First-principles data

1. PbIn5Fe6 in Immm: PBEsol energy of mixing from FeIn and FePb in the P6/mmm structure -28.72 meV/atom, Poisson's ratio (Hill average) 0.267, longitudinal speed of sound in a polycrystal 4.746 km/s, transverse speed of sound in a polycrystal 2.677 km/s, elastic Debye temperature 341.2 K
2. PbInFe2 in Imm2: PBEsol energy of mixing from FeIn and FePb in the P6/mmm structure -39.69 meV/atom, Poisson's ratio (Hill average) 0.261, longitudinal speed of sound in a polycrystal 4.167 km/s, transverse speed of sound in a polycrystal 2.370 km/s, elastic Debye temperature 299.4 K